Simulation summary

Calculations on LiPbBr3 (lithium lead bromide) (P21/m, #11) with GAM (remark: doubtful) yield an average ε_∞ of 3.844 and a mean long-wavelength refractive index of 1.960.
Calculations on Sr2NF (R-3m, #166) with r2SCAN yield a compression modulus of 61 GPa.
With GFN1-xTB (tight binding), we obtain for Sn2Ge5Si (P3m1) (-1.5% uniaxial strain along [0001]) (remark: without LO-TO splitting) a highest optical phonon frequency at Γ of 382 cm⁻¹.
With PBEsol, we obtain for InAl6N7 (indium aluminum nitride) (R3m, #160) (+0.5% uniaxial strain parallel to [0001]) an ε_s of 9.3.